Calculated properties

compound	space group	theory	result
tetragonal Hf-Rh-Cd compound Hf₄RhCd	No. 123	PET-MAD-S 1.6 (machine-learned potential)	Hill shear modulus 48.38 GPa; Young's modulus E in the Hill approximation 127.2 GPa; second-order elastic constant C11 168.5 GPa; second-order elastic constant C12 69.06 GPa; second-order elastic constant C13 102.1 GPa; second-order elastic constant C33 142.4 GPa
cubic Co-Pd-Ni compound CoPdNi₄	No. 216	MACE-MPA-0 (machine-learned potential)	Hill shear modulus 70.52 GPa; Young's modulus E in the Hill approximation 189.1 GPa; second-order elastic constant C11 272.0 GPa; second-order elastic constant C12 161.3 GPa; second-order elastic constant C44 82.95 GPa; Poisson's ratio νH in the Hill approximation 0.341
monoclinic BaAs₂P	No. 12	PET-OMAD-S (machine-learned potential)	Hill shear modulus 21.14 GPa; Young's modulus E in the Hill approximation 53.89 GPa; Poisson's ratio νH in the Hill approximation 0.275; isotropic aggregate VP 3.665 km s⁻¹; polycrystalline transverse sound velocity 2.042 km s⁻¹; Debye temperature from elastic wave velocities 228.4 K
hexagonal Zr₃C₂P	No. 194	PET-MAD-S 1.6 (machine-learned potential)	Hill shear modulus 127.5 GPa; Young's modulus E in the Hill approximation 307.4 GPa; second-order elastic constant C11 319.0 GPa; second-order elastic constant C12 87.64 GPa; second-order elastic constant C13 104.2 GPa; second-order elastic constant C33 337.8 GPa